| Compound | Symmetry | System | Method | Remark | Apparent charge-carrier density from the modulus of the mean Hall constant at 295 K [×10²² cm⁻³] | Hall mobility per nanometre of carrier mean free path (T = 295 K) [cm²/Vs] |
|---|---|---|---|---|---|---|
| orthorhombic Lu7 Pd2 Te2 | No. 44 | r2SCAN cell and atomic positions, with b > c > a | r²SCAN with spin–orbit coupling + Boltzmann transport with a constant mean free path | the same calculation in r2SCAN missed its lab check; so anisotropic that a polycrystal's value can lie far from the mean | 3.70 | 0.574 |